SnGeSiN4 in Pm, neutral Sn vacancy (site 1 of 2), 28-atom cell, from the pure elements | SevenNet-0 (machine-learned potential) | E_form: 6.35 eV
Bi2Te3 in R-3m | r2SCAN+D3(BJ) | calculated energy gap: 0.46 eV [measured: band gap = 0.15 eV (tellurobismuthite)]
Cd2Zn3S4Se in R3m, rhombohedral | DFT-PBEsol | elastic tensor component C13: 44.62 GPa | elastic tensor component C33: 124.5 GPa | elastic tensor component C44: 20.79 GPa | VRH Poisson's ratio: 0.337
PtCu6 (100) surface in C2/m, monoclinic, 12.9 Å film | DFT-PBE | average DOS within approximately ±0.2 eV of the Fermi level: 0.368 states/eV per atom
pyrite-type ruthenium disulphide | DFT-HSE06 | calculated largest spacing between adjacent energy levels near the Fermi level: 1.800 eV | calculated highest occupied to lowest unoccupied eigenvalue gap: 1.800 eV [measured: band gap = 1.4 eV]
rubidium hexafluorostannate(IV) (Rb2SnF6) in P-3, trigonal, neutral fluorine vacancy defect, 27-atom cell, from the pure elements | SCAN (remark: doubtful: it includes the strain energy of another functional's geometry) | E_form: 4.96 eV
AuAl (100) surface in P21/m, monoclinic, 6.4 Å film | PBE+D3(BJ) | WF: 4.39 eV
LiSi2N3 (110) surface in Cmc21, orthorhombic, 13.7 Å film | DFT (LDA) | electron affinity: 2.22 eV
NiAgAl2 in R-3m, rhombohedral | WC | Debye temperature from elastic constants: 378.3 K
2H-tungsten telluride, 2D sheet, 1 layer | PBE+SOC | ionization potential (IP): 4.40 eV
Sc3B5N8 in Cm | PET-OMat-S (machine-learned potential) | V/N: 9.6 Å^3/atom
NaAlSi, thin film exposing the (100) face, about 8 Å thick, with Tl for the outermost Al | DFT (LDA) | average nearest-neighbor distance: 2.699 Å | height difference Δz between the highest and lowest atoms: 6.750 Å | distance from a substituted site to the nearest host atom in the film: 2.636 Å
LaY (11-20) surface in P3m1, trigonal, 3.7 Å film | DFT-PBE | average nearest-neighbor distance: 3.473 Å | film thickness (nucleus to nucleus): 1.926 Å | minimum interatomic distance: 3.423 Å
AgHF2 in R-3m, (11-20) surface, 9.3 Å film | DFT-PBEsol | surface formation energy: 0.20 J/m2
rock-salt zinc(II) oxide in Fm-3m, cubic, neutral oxygen vacancy defect, 32-atom cell, Zn-rich | PET-OMat-S+D3(BJ) (machine-learned potential) | E_form: 1.58 eV
monoclinic gallia (100) surface, 5.9 Å film | DFT-PBE | ionization potential (IP): 6.97 eV
Al5GaN4As2 in P31m, trigonal | DFT-r2SCAN | V/N: 14.0 Å^3/atom
sodium thallide (NaTl) in Pm-3m, cubic, (110) facet, 10.9 Å film | PBE+D3(BJ) | WF: 2.94 eV
WMoSi4 in P21/m | DFT-PBE (remark: doubtful: it includes the strain energy of another functional's geometry) | heat of formation: -0.40 eV/atom
HfVSe4 in P2/m, monoclinic, 2D sheet, 2 layers | PBE+D3(BJ) | average DOS within approximately ±0.2 eV of the Fermi level: 0.436 states/eV per atom | near-E_F spin polarization: 75.63 % | largest on-site spin moment: 1.188 μB
VWSi4 in Cmmm, (010) surface, 11.7 Å film | optB88-vdW | average DOS within approximately ±0.2 eV of the Fermi level: 0.575 states/eV per atom
B1 silver(I) bromide, zinc incorporated on the silver sublattice, 1 in 16 | PET-OMat-S (machine-learned potential) | substitution energy: -0.06 eV
MgCdTe2 in P3m1, trigonal, antimony incorporated on the tellurium sublattice (next to 3 Cd and 1 Mg), 1 in 18 | DFT-PBEsol | substitution energy: 1.79 eV
Mo6MnFeAl4 in I4mm | PET-OMat-S (machine-learned potential) | V/N: 14.7 Å^3/atom
Ga2AlP3 in P3m1, trigonal | DFT-PBEsol | V/N: 20.2 Å^3/atom
MnFeGe4, thin film exposing the (100) face, about 9 Å thick, with Sn for the outermost Ge | DFT-PBE | average nearest-neighbor distance: 2.531 Å | height difference Δz between the highest and lowest atoms: 8.676 Å | distance from a substituted site to the nearest host atom in the film: 2.717 Å
Ta2MoCo (110) surface in Fm-3m, cubic, 6.7 Å film | DFT-PBE | WF: 4.60 eV
CsRbLiInCl6 in R3m, rhombohedral | DFT-PBEsol | orientationally averaged effective hole mass (harmonic average): 1.529 m_e | mixing enthalpy with respect to R-3m Cs2LiInCl6 and R-3m Rb2LiInCl6: 0.857 meV per atom
Ga4Al2P5As in Pmm2, orthorhombic, neutral phosphorus vacancy defect (site 1 of 5), 48-atom cell | DFT-r2SCAN (remark: doubtful) | M_tot per cell: 0.334 μB | largest on-site spin moment: 0.040 μB
LN-type zinc tin trioxide | SevenNet-l3i5 (machine-learned potential) | V/N: 11.7 Å^3/atom
Pb2ZrTiO6 in Cm, neutral O vacancy (next to 2 Zr), 30-atom cell, from the pure elements | r2SCAN+rVV10 (remark: doubtful: it includes the strain energy of another functional's geometry) | E_form: 5.68 eV
Hf2ZrTiSi4 in Pm, monoclinic, bismuth incorporated on the silicon sublattice (site 1 of 4), 1 in 16 | DFT-r2SCAN | average DOS within approximately ±0.4 eV of the Fermi level: 0.319 states/eV per atom